[PET-OMAD-S (machine-learned potential)] InBAlN3 (Cm, #8): lowest optical phonon at the zone centre (negative if imaginary) = -220.7 cm⁻¹
[DFT-r2SCAN] Al4CdZnO8 (F-43m, #216): volume = 10 Å³ per atom
[HSE06@PBE] ordered Ge0.25Si0.75O2 (P-4, #81), [100] axis strained uniaxially by +2%: calculated band gap = 7.1 eV
[DFT-PBEsol] TaVO5 (I4mm), on the lattice of TaNbO5 (remark: doubtful: the gap is so narrow that the bands may be crossed or inverted): calculated band gap = 0.0 eV
[DFT-PBEsol] CaFCl (F-43m, #216), in the PbFCl lattice: calculated smallest direct gap = 5.622 eV
[GFN1-xTB (tight binding)] ordered Si0.125Ge0.875 (Pmm2, #25): volume = 24 Å³ per atom
[WC] HfSnO4 (Cmmm), +2% uniaxial strain along [100]: calculated smallest direct gap = 1.930 eV
[DFT (LDA)] rutile hafnium(IV) oxide, biaxially strained by +2.4% in the (001) plane: energy relative to the unstrained cell = 16.64 meV/atom, mean in-plane stress, positive in tension = 9.054 GPa
[DFT-r2SCAN] Cu4AgAs3S4 (Pm, #6), under an applied pressure of 2 GPa: calculated band gap = 0.0 eV
[MACE-MPA-0+D3(BJ) (machine-learned potential)] Ti3CaBa2O9 (Cmmm, #65), +2.4% shear deformation between [001] and [100]: energy relative to the unstrained cell = 2.569 meV/atom, shear stress = 2.766 GPa
[HSE06@PBE] AlBN2 (Pmm2, #25): calculated smallest direct gap = 4.695 eV
[WC] MoSnCl4 (P2/m, #10): density of states within about 0.2 eV of the Fermi level = 0.275 states/eV per atom, spin polarisation near the Fermi level = -28.20 %, largest spin moment on one atom = 1.514 μB
[DFT-PBE] TiWHf2O8 (C2/m, #12): calculated band gap = 0.0 eV
[DFT-r2SCAN] argutite (germanium(IV) oxide), Pnnm starting model (remark: doubtful: it includes the strain energy of another functional's geometry): energy relative to the Pbcn structure = -36.29 meV/atom
[DFT (LDA)] magnesium silicon nitride (P-6m2, #187): calculated band gap = 0.0 eV [observed: MgSiN2 (Pna21): band gap 5.6 eV (X-ray emission and absorption)]
[DFT-PBE] MgZnTe2 (P3m1): energy of formation = -0.7 eV per atom
[DFT (LDA)] NbHfSiGeO8 (I-4m2, #119): density of states within about 0.4 eV of the Fermi level = 0.306 states/eV per atom
[DFT-PBE] Ti2CaBaO6 (P4mm, #99): energy of formation = -3.1 eV per atom
[DFT-PBEsol] chromium(III) nitride (I4/mmm, #139), (001) biaxial strain, ε∥ = +2.4%, ε⊥ = 0: net moment = 0.0 μB per atom
[SCAN] Bi2Te2Se, sheet: ionization potential = 5.5 eV
[GFN1-xTB (tight binding)] hcp elemental ruthenium, biaxially strained by -0.8% in the (10-10) plane: energy relative to the unstrained cell = 2.303 meV/atom, mean in-plane stress, positive in tension = -4.065 GPa
[DFT (LDA)] ordered Sc0.25Al0.75N (Cm, #8): calculated band gap = 3.7 eV
[DFT-PBE] RuBiO3 (R3c, #161), biaxially strained by +0.8% in the (0001) plane: lattice constant a = 5.842 Å, lattice constant c = 12.60 Å, density = 9.579 g/cm³, mean distance to the nearest neighbour = 2.137 Å, shortest distance from O to its first shell of neighbours = 2.073 Å, longest distance from O to its first shell of neighbours = 2.088 Å
[DFT-PBEsol] IrRhPd2 (C2/m), -2% uniaxial strain along [001]: calculated band gap = 0.0 eV